First-principles data

- MoSI (F$\bar{4}$3m): DFT-HSE06 calculated least direct gap 1.88 eV
- hexagonal La2O2S (P-3m1): DFT-HSE06 calculated least direct gap 4.42 eV, density 5.77 g/cm³, energy above competing phases -117 meV/atom; vs experiment: density 5.77 g/cm³